Calculated properties

HSE06 (partly with r2SCAN force constants) + T-matrix and Boltzmann transport run on ZnInGaO4 in R3m, Sb on Ga's site, ordered model, neutral, 1e20 defects/cm³, averaged over directions (remark: the same calculation in r2SCAN missed its lab check; the real, disordered material conducts heat much less well; probably a little high, from the phonon mesh) finished: relative lowering of the 300 K lattice thermal conductivity = 35 %, added lattice thermal resistivity Δ(1/κ_L) at 300 K = 21 m K/kW
HSE06 run on alpha-quartz SiO2 in P3221, Cu on Si's site (remark: this method missed its lab check on levels) finished: FWHM at 300 K of the luminescence from hole capture by a centre of charge -2 = 0.76 eV